Calculated properties

Mn at the (101̄2)[12̄10] symmetric tilt grain boundary of hcp Ru, solute coverage of one atom per 0.69 nm²; RPBE (remark: the same calculation in r2SCAN missed its lab check); ΔE_seg for the most stable segregation site, bulk Ru substitutional reference (negative = attractive): -0.41 eV